Computed values

## wurtzite GaN [P63mc], Mn on Ga's site next to interstitial F, in its lowest form at each charge
HSE06 results
remark: not checked against measurements
minimum principal component of the elastic dipole tensor, charge state +1, Fermi level at the valence band maximum (positive for expansion): 5.3 eV
intermediate principal value of the elastic dipole tensor (positive = expansive) for charge state +1, Fermi level at the VBM: 8.1 eV
largest principal elastic dipole component, q = +1, Fermi level referenced to and set at the VBM (positive sign for lattice dilation): 9.8 eV

## amorphous Si30B8O72 (borosilicate glass, 4 B : 15 Si), one He atom, at one cell's bottleneck, in a ring of 8 Si and 8 O atoms, centred 2.14 Å from the nearest atom of the undisturbed glass, closest contact He to O 2.36 Å
r2SCAN+rVV10 results
remark: not checked against measurements; the glass is a bond-switching model
ETS − E_gas for permeation (TS: highest point of the easiest path through the glass, gas: free-gas reference state): 0.19 eV
percolation barrier for diffusion through the glass, measured from the deepest site: 0.24 eV
zero-point energy correction to the permeation barrier: 0.04 eV

## N vacancy near the interface of Si3N4 on polar Al0.25Ga0.75N surfaces, depth 1.4 Å in Al0.25Ga0.75N from interface 1 between metal-polar (0001) Al0.25Ga0.75N and Si3N4
TASK results
remark: one site in one model; shallow levels aren't counted
most stable defect charge state with the Fermi energy at the valence-band maximum of Al0.25Ga0.75N: 3 e
thermodynamically stable charge state at EF = E_CBM in Al0.25Ga0.75N: -1 e

## intermediate of the gas-phase ligand exchange Nb((CH3)3CN)(N(CH3)2)3 + SiH2I2 → Nb((CH3)3CN)(N(CH3)2)2I + SiH2IN(CH3)2, singlet state, old and new bonds both present
PBE0-D3(BJ)//ωB97X-D3(BJ) results
remark: not checked against measurements
H_rel (298 K, separated reactants as zero): -51.2 kJ mol⁻¹